Simulation summary

- ZrAlGe (space group Cmcm): rMS-RPBEl density of states within about 0.2 eV of the Fermi level 0.450 states/eV per atom
- NbRu₅Al₄ (space group P4/mmm, tetragonal): LAK density of states within about 0.2 eV of the Fermi level 0.573 states/eV per atom